Calculated properties

Within TASK, an O vacancy near the interface of amorphous HfO2 on amorphous In3GaZn2O8 (5.1 Å into the amorphous HfO2 from interface 1) (remark: one site in one model; shallow levels aren't counted; the defect moves or rebonds away from this site; a lower structure may be missing) is found to have a stable defect charge from VBM to CBM of amorphous In3GaZn2O8 of 2 e.

Within HISS, near-interfacial V_O defect with one F atom added, a-Al2O3 on a-In3GaZn2O8 (5.2 Å into the amorphous Al2O3 from interface 1) (remark: one site in one model; shallow levels aren't counted) is found to have a stable defect charge from VBM to CBM of amorphous In3GaZn2O8 of 1 e.